Bi4MgO9 in P2/c, monoclinic was studied in r2SCAN shifted to the HSE06 gap, where its refractive index at 589 nm (at 28° from a) equals 2.40, its refractive index at 589 nm (along b) equals 2.49 and its refractive index at 589 nm (at 12° from c) equals 2.58.
C12H17NO2S4 in P-1, triclinic was studied in r2SCAN+rVV10 shifted to the HSE06 gap, where its refractive index at 589 nm (at 51° from a) equals 1.74, its refractive index at 589 nm (at 31° from b) equals 1.85 and its refractive index at 589 nm (at 45° from a) equals 1.92.
C8H20ClLiO8 in C2/c, monoclinic was studied in r2SCAN+rVV10 shifted to the HSE06 gap, where its refractive index at 589 nm (at 36° from c) equals 1.53, its refractive index at 589 nm (along b) equals 1.55 and its refractive index at 589 nm (at 51° from a) equals 1.55.
Within r2SCAN+rVV10 shifted to the HSE06 gap, C20H16MnN6O10 in P-1, triclinic is found to have a refractive index at 589 nm (at 14° from a) of 1.50, a refractive index at 589 nm (at 38° from c) of 1.90 and a refractive index at 589 nm (at 40° from b) of 1.97.
Cs3PbMn2Br9 in P-3m1, trigonal was studied in r2SCAN+U+rVV10 shifted to the HSE06 gap, where its refractive index at 589 nm (across c) equals 2.00 and its refractive index at 589 nm (along c) equals 2.01.
C8H5F in P2_1, monoclinic was studied in r2SCAN+rVV10 shifted to the HSE06 gap, where its refractive index at 589 nm (nearly perpendicular to the ab plane) equals 1.59, its refractive index at 589 nm (along b) equals 1.95 and its refractive index at 589 nm (at 5° from a) equals 2.05.
Within r2SCAN+rVV10 shifted to the HSE06 gap, Cs2Ni3Se4 in Fmmm, orthorhombic is found to have a refractive index at 589 nm (along a) of 2.90, a refractive index at 589 nm (along b) of 2.90 and a refractive index at 589 nm (along c) of 2.77.
BaVO3 in Cm, monoclinic was studied in r2SCAN+U shifted to the HSE06 gap, where its refractive index at 589 nm (at 13° from c) equals 1.50, its refractive index at 589 nm (at 12° from a) equals 1.99 and its refractive index at 589 nm (along b) equals 2.08.